Relaxed structures from a DFT study of interstitial O near the interface of amorphous HfO2 on amorphous InGa3Zn2O8

They can include metastable forms and reference structures, such as a clean host or a free molecule. Learned potentials proposed many of the starting structures, and made any amorphous part.

A periodic cell (Ga60Hf80In20O321Zn40, charge -2), relaxed in HSE06:
521
Lattice="11 11 0 -11 11 0 0 0 25.96" pbc="T T T"
O 6.233 8.445 0.008
Ga 0.856 4.959 0.114
Ga 0.871 15.811 0.144
O 0.542 1.36 0.37
Ga -9.186 9.355 0.546
Ga 1.737 9.383 0.523
O 0.596 12.352 0.458
O 4.479 5.768 0.729
O 0.471 8.064 0.682
O -6.761 10.992 0.693
O 4.424 11 0.667
O 4.485 16.736 0.776
O 0.5 19.083 0.833
O -0.807 5.928 0.909
O -7.547 8.448 0.919
O 3.404 8.487 0.895
O -0.721 16.826 0.917
In -1.363 2.476 1.003
Zn -6.276 12.916 0.959
Zn 4.792 12.896 1.021
In -1.248 13.447 1.129
O -3.448 9.943 1.19
O 7.741 9.872 1.356
O 1.776 5.543 1.632
Zn -3.784 11.828 1.607
O -3.846 5.828 1.709
Zn -3.952 7.942 1.707
Zn 7.291 11.77 1.74
O 1.809 16.493 1.653
O -3.831 16.854 1.686
Zn 7.076 7.945 1.754
In -1.312 9.86 1.8
In -1.191 20.799 1.815
O -9.96 10.377 1.938
O 1.011 10.359 1.964
Zn -5.354 15.607 2.045
Ga -6.519 9.785 2.116
Ga 4.482 9.763 2.072
Ga -9.658 12.312 2.104
O -4.856 13.653 2.136
Zn 5.673 15.586 2.138
Ga 0.429 6.825 2.161
Ga 1.399 12.272 2.166
O -7.896 13.034 2.158
O 3.151 13.013 2.199
O 6.23 13.634 2.153
Ga 0.488 17.758 2.243
O -2.037 7.85 2.34
O 0.572 3.035 2.396
In 3.403 6.782 2.425
O 9.324 11.883 2.446
O 0.584 14.015 2.436
In 3.44 17.762 2.448
O -1.949 18.73 2.361
Ga -2.111 5.631 2.474
O -1.737 11.856 2.499
Ga -2.114 16.627 2.53
O -2.068 3.738 2.557
O -2.108 14.742 2.559
Zn 2.541 3.858 2.671
Zn 2.586 14.835 2.699
O -5.787 8.079 2.85
O 5.188 8.066 2.851
O 5.782 11.042 3.005
O -5.25 11.075 2.99
O 1.654 7.856 3.091
O 1.695 18.845 3.138
O 4.16 4.92 3.349
O 4.19 15.899 3.395
O -0.433 5.833 3.505
O -7.669 10.165 3.504
O 3.327 10.159 3.462
O -0.41 16.785 3.548
Zn -3.506 13.892 3.563
Zn 7.564 13.893 3.603
Ga 1.479 9.643 3.71
Ga -9.502 9.658 3.721
Zn -6.99 12.041 3.672
Zn 4.045 11.989 3.711
Ga 0.092 4.094 3.847
Ga 0.139 15.067 3.907
O -0.74 9.652 3.984
O -0.729 20.648 3.967
O -9.852 11.748 4.075
O 1.15 11.75 4.098
O -2.828 6.059 4.274
O -2.825 17.043 4.303
In -1.976 7.965 4.473
Ga 6.742 10.623 4.486
Ga -4.278 10.665 4.468
In -0.943 11.784 4.502
In 10.069 11.805 4.473
In -1.965 18.952 4.485
O 1.829 4.29 4.566
O 1.872 15.263 4.595
Ga -5.561 7.881 4.701
Ga 5.41 7.854 4.693
O -3.933 8.901 4.705
O 7.071 8.857 4.693
O 3.44 6.908 4.869
O 3.454 17.9 4.881
O -0.786 2.973 5.026
O -2.992 11.947 4.976
O 8.022 11.933 4.958
O -0.771 13.953 5.05
Ga 3.401 5.055 5.136
O -4.405 14.557 5.09
O 6.613 14.568 5.09
Ga 3.43 16.057 5.168
O 3.688 12.936 5.293
O -7.338 12.969 5.269
Ga -3.783 5.204 5.537
Ga -3.798 16.185 5.55
O 1.587 9.291 5.57
O 1.586 20.294 5.58
O -5.113 6.439 5.709
O 5.873 6.424 5.712
O -5.161 11.243 5.981
O 5.866 11.219 5.989
In -9.114 12.25 6.003
In 1.892 12.25 6.018
Ga 2.741 8.029 6.12
Ga 2.742 19.027 6.118
Zn -5.951 13.913 6.155
Zn 5.069 13.911 6.155
O -6.446 8.688 6.337
O 4.554 8.686 6.335
O -1.295 7.898 6.443
O -1.285 18.895 6.446
O -0.216 0.324 6.556
O -0.215 11.325 6.573
Zn -0.015 9.324 6.666
Zn -0.013 20.326 6.675
Ga -0.562 3.4 6.787
O 4.037 4.535 6.817
Ga -3.585 12.096 6.77
Ga 7.437 12.095 6.765
Ga -0.566 14.392 6.81
O 4.068 15.53 6.835
Ga -6.282 10.373 7.108
Ga 4.725 10.367 7.113
O 1.032 2.628 7.316
O -0.469 5.14 7.293
O -3.062 5.189 7.264
O 1.043 13.637 7.321
O -0.47 16.138 7.295
O -3.065 16.184 7.27
Zn -5.356 7.234 7.406
Zn 5.652 7.237 7.404
O -7.994 11.005 7.378
O 3.011 10.992 7.382
O -1.919 2.33 7.574
Ga -1.884 6.61 7.609
O -4.699 13.328 7.576
O -1.922 13.332 7.594
O 6.312 13.319 7.571
Ga -1.884 17.605 7.612
O 2.04 7.426 7.706
O 2.043 18.415 7.703
O -2.722 10.768 7.804
O 8.291 10.764 7.803
O -3.612 7.643 8.231
O 7.396 7.645 8.225
Ga -1.111 11.649 8.201
Ga 9.901 11.654 8.191
Zn 0.921 5.896 8.266
Zn 0.921 16.889 8.272
O -5.247 10.383 8.611
O 5.76 10.378 8.615
In -3.317 3.608 8.672
Ga 4.198 4.675 8.748
O 0.402 9.789 8.659
In -3.323 14.608 8.682
O 0.402 20.79 8.659
Ga 4.207 15.669 8.764
O -6.459 6.658 8.89
O 4.539 6.665 8.884
Ga -3.567 9.41 8.853
Ga 7.441 9.408 8.855
Ga -8.814 10.337 8.889
Ga 2.186 10.334 8.896
Zn 1.773 2.652 9.014
Zn 1.772 13.656 9.024
O -7.239 13.884 9.149
O -0.808 6.889 9.206
Zn 5.466 12.547 9.184
Zn -5.544 12.557 9.189
O 3.766 13.879 9.155
O -0.807 17.887 9.211
Ga 2.845 7.392 9.44
Ga 2.845 18.387 9.44
O -5.001 15.643 9.541
O 6.01 15.638 9.547
O 2.369 5.464 9.587
O -7.559 9.176 9.572
O 3.442 9.178 9.59
O 2.367 16.46 9.594
Ga -0.282 8.681 10.008
O -9.06 11.773 9.965
O 1.941 11.777 9.962
O -1.104 11.984 10.032
O 9.904 11.987 10.025
Ga -0.277 19.676 10.01
O -2.057 9.312 10.118
O 8.95 9.311 10.124
O -3.834 13.064 10.107
O 7.176 13.058 10.094
In -4.675 6.639 10.184
In 6.315 6.639 10.188
O -2.138 4.156 10.437
O -2.139 15.158 10.444
O -4.576 8.834 10.48
O 6.43 8.828 10.48
O 1.331 7.818 10.598
O 1.336 18.816 10.603
Ga -1.444 5.859 10.677
Ga -6.142 9.89 10.652
Ga 4.868 9.888 10.661
Ga -1.445 16.86 10.683
O 1.144 3.144 10.765
O -6.194 11.709 10.764
O 4.818 11.708 10.766
O 1.129 14.15 10.765
Ga -2.693 11.95 11.02
Ga 8.311 11.94 11.01
Zn -10.523 11.429 11.13
Zn 0.479 11.438 11.131
O -2.853 6.851 11.163
In -7.707 13.002 11.208
In 3.303 12.999 11.204
O -2.858 17.851 11.163
Ga 1.854 4.815 11.395
Ga 1.845 15.811 11.405
Zn -3.736 14.487 11.584
Zn 7.263 14.479 11.574
O 3.539 4.021 11.7
O -0.023 5.308 11.685
Ga -3.046 8.814 11.671
Ga 7.958 8.804 11.677
O 3.531 15.017 11.702
O -0.027 16.318 11.7
O 0.085 9.591 11.849
O -5.897 6.653 11.867
O 5.098 6.663 11.877
O 0.092 20.586 11.854
In -0.695 3.137 12.048
In -0.698 14.146 12.065
O -3.293 10.693 12.211
O 7.702 10.687 12.202
O -6.484 9.363 12.362
O 4.548 9.374 12.379
Ga 4.735 5.049 12.542
Ga 1.134 8.026 12.487
O -2.619 13.108 12.51
O 8.388 13.099 12.496
Ga 4.732 16.045 12.54
Ga 1.142 19.021 12.496
O 0.008 1.277 12.818
O 2.111 6.306 12.809
O -0.002 12.283 12.814
O 2.111 17.304 12.824
O 2.809 11.931 12.902
O -8.172 11.951 12.928
O -4.763 15.119 12.992
O 6.217 15.082 12.983
Zn -5.305 8.057 13.17
Zn 5.712 8.057 13.19
O 1.276 3.697 13.355
O -0.405 7.389 13.396
O -3.398 8.243 13.352
O 7.621 8.239 13.365
O 1.271 14.696 13.357
O -0.394 18.396 13.42
Zn -0.608 10.421 13.468
Zn 10.408 10.407 13.478
Zn -7.537 10.213 13.614
Zn 3.462 10.215 13.609
O -1.287 4.196 13.81
O -1.288 15.205 13.829
Hf 0.264 5.509 13.873
Hf 0.267 16.511 13.892
O 2.118 8.606 14.035
O 2.12 19.602 14.049
Hf 1.576 1.92 14.124
Hf -3.566 11.806 14.11
Hf 7.436 11.793 14.095
Hf 1.583 12.91 14.12
O 4.309 5.237 14.384
O 4.311 16.239 14.383
Zn -2.076 7.448 14.511
Zn -2.055 18.471 14.546
Hf 3.195 6.929 14.708
O -2.054 10.684 14.742
O 8.947 10.676 14.733
O -5.253 13.034 14.736
O 5.757 13.004 14.742
Hf 3.191 17.924 14.725
O -6.066 7.933 14.952
O 4.947 7.922 14.968
O 0.561 10.805 15.045
O -10.453 10.788 15.071
Hf -5.246 15.022 15.073
Hf 5.737 14.997 15.065
O -4.868 10.616 15.247
O 6.161 10.595 15.262
O 8.495 13.12 15.338
O 1.674 5.687 15.359
O -2.505 13.129 15.36
O 1.678 16.674 15.383
O -7.7 10.574 15.506
O 3.307 10.57 15.501
O -7.963 13.431 15.513
O 3.064 13.421 15.482
O -3.664 5.03 15.584
O -0.911 5.932 15.61
O -3.649 16.05 15.622
O -0.896 16.939 15.635
O 0.415 2.184 15.778
Hf -1.855 4.076 15.815
O 0.422 13.192 15.769
Hf -1.839 15.084 15.839
O -3.038 7.873 16.13
Hf -1.031 11.845 16.13
Hf 9.956 11.84 16.125
Hf 4.638 11.934 16.137
Hf -6.399 11.973 16.118
Hf -9.403 9.45 16.172
Hf 1.584 9.455 16.15
O -2.994 18.897 16.175
Hf 6.199 8.844 16.434
Hf -4.827 8.85 16.411
O 2.732 7.687 16.586
O 2.737 18.684 16.61
O 0.012 8.095 16.682
O 0.02 19.104 16.738
O -0.031 4.117 17.064
Hf 0.687 6.19 17.08
Hf 1.87 13.997 17.14
O -5.586 14.975 17.052
O 5.425 14.97 17.053
O -0.019 15.105 17.076
Hf 0.703 17.194 17.11
Hf 1.836 2.977 17.176
O -0.852 10.363 17.494
O 10.111 10.386 17.527
O -5.489 7.196 17.564
O 5.523 7.188 17.571
O -5.054 12.234 17.591
O 6.006 12.205 17.613
O -2.545 4.28 17.717
Hf -1.855 8.48 17.71
O -2.527 15.253 17.747
Hf -4.141 5.617 17.825
O -3.489 9.705 17.845
O 4.937 9.733 17.84
Hf -4.12 16.607 17.834
Hf -1.838 19.49 17.79
O -1.455 1.849 17.89
O -6.058 9.735 17.858
O 7.494 9.666 17.933
O -8.832 10.108 17.89
O 2.171 10.095 17.876
O -1.449 12.787 17.916
O -7.504 12.866 17.898
O 3.552 12.862 17.858
O 2.183 4.832 18.008
O 2.206 15.827 18.014
Hf 3.706 8.093 18.426
Hf -7.292 8.085 18.483
O 1.126 12.814 18.54
O 1.049 1.763 18.574
O -2.748 6.851 18.664
O -2.727 17.825 18.706
Hf -5.726 13.842 18.816
Hf 5.313 13.825 18.808
Hf -0.929 3.667 18.918
O -0.238 5.782 18.913
Hf -0.896 14.605 18.932
O -0.208 16.734 18.939
O 1.677 7.534 18.972
O 1.694 18.492 19.001
Hf -4.607 10.931 19.161
Hf 6.466 10.957 19.235
Hf -0.972 11.335 19.293
Hf 2.705 11.506 19.289
Hf 10.134 11.452 19.266
Hf -8.304 11.476 19.352
O -0.862 8.462 19.509
O -4.884 15.748 19.451
O 6.135 15.739 19.459
O -0.825 19.396 19.573
O 3.848 6.452 19.659
O 3.872 17.428 19.677
O -4.084 13.11 19.784
O 6.948 13.098 19.812
Hf 1.791 5.653 19.922
Hf 1.814 16.592 19.938
O 4.665 11.929 19.964
O -6.363 11.951 19.99
O -7.715 9.416 20.098
O 3.317 9.431 20.053
O -2.711 10.792 20.109
O 0.805 10.798 20.137
O 8.421 10.81 20.117
O -10.187 10.755 20.174
O 0.755 3.923 20.31
O -2.126 4.54 20.268
O -2.085 15.493 20.309
O -1.071 13.018 20.44
O 4.208 14.426 20.416
O -6.803 14.457 20.444
O 0.76 14.862 20.352
O -1.096 2.101 20.481
Hf -1.548 6.526 20.47
Hf 0.966 8.789 20.488
Hf -1.502 17.487 20.476
Hf 1.027 19.757 20.543
O -4.928 9.68 20.739
O 6.185 9.759 20.918
O -8.635 12.612 21.145
O 2.4 12.556 21.12
Hf 4.734 5.344 21.196
Hf 4.776 16.315 21.206
O 0.42 6.842 21.254
O -3.032 7.667 21.282
Hf -3.442 14.294 21.273
Hf 7.591 14.324 21.298
O 0.447 17.769 21.289
O -2.898 18.687 21.342
Hf 0.598 13.215 21.532
Hf 0.578 2.35 21.565
O 2.658 5.634 21.746
Hf -3.028 9.604 21.789
O -0.814 9.568 21.804
Hf 8.156 9.635 21.815
O 2.681 16.562 21.753
Hf 4.395 9.065 21.851
O -4.312 4.964 22.033
O 5.304 7.202 22.009
Hf -6.473 9.028 21.989
Hf -6.796 13.015 22.02
Hf 4.238 12.994 21.981
O -4.369 15.943 21.993
O -0.673 20.471 21.957
O -5.77 7.095 22.098
O 2.308 8.467 22.088
O 2.347 19.412 22.146
O -1.812 5.777 22.444
O 4.264 10.966 22.51
O 6.24 13.144 22.492
O -4.788 13.169 22.498
O -1.852 16.734 22.537
O -6.715 10.978 22.57
O -2.284 13.778 22.857
O 4.263 14.944 22.874
O -6.775 14.987 22.894
O -2.359 2.903 22.973
Hf -3.703 6.785 23.036
Hf -3.752 17.708 22.974
O 0.467 3.519 23.15
Hf 1.633 6.833 23.073
O 0.532 14.374 23.139
Hf 1.674 17.762 23.072
O 0.428 0.975 23.24
O -4.478 8.98 23.156
O 0.385 11.861 23.251
O -2.515 10.878 23.429
O 7.185 8.754 23.456
O 8.717 10.764 23.488
Hf -0.558 10.137 23.658
O -2.292 8.344 23.834
Hf -1.286 15.28 23.798
Hf -0.277 21.162 23.766
Hf -1.406 4.438 23.946
O 0.41 8.337 23.956
O 4.239 8.933 24.001
O -7.851 12.727 24.035
O 3.205 12.725 23.987
O 0.387 19.199 23.979
O -6.883 8.914 24.137
O 3.092 6.381 24.395
Hf 7.12 13.117 24.399
Hf -3.879 13.167 24.39
O 3.112 17.278 24.419
O -5.222 5.847 24.502
O 0.28 5.883 24.47
O 5.78 5.995 24.476
O 0.316 16.762 24.48
Hf -7.076 10.877 24.586
Hf 3.991 10.879 24.56
O 6.109 11.272 24.622
Hf 1.251 2.229 24.681
Hf 1.294 13.05 24.699
Hf 4.147 4.503 24.775
O -2.492 6.091 24.756
O -4.93 11.315 24.771
Hf 4.134 15.406 24.752
O -2.589 17.773 24.789
O -2.989 14.995 24.896
Hf -3.524 9.805 24.989
O -9.131 10.342 24.977
O 2.043 10.495 25.084
Hf -0.951 7.461 25.21
Hf 7.543 9.944 25.159
O -2.86 3.638 25.329
Hf -6.384 7.379 25.355
Hf 4.606 7.484 25.357
O -5.579 14.019 25.383
O 5.441 13.958 25.386
Hf -0.786 18.337 25.368
O -0.288 3.564 25.535
O 2.329 3.872 25.456
O -0.333 14.464 25.508
O 2.323 14.749 25.483
O -1.356 20.419 25.499
O -1.354 9.635 25.625
Zn -3.858 5.231 25.844
O -4.595 8.17 25.78
Zn -3.752 16.497 25.777
O 8.173 12.09 25.885
O -2.784 12.468 25.952
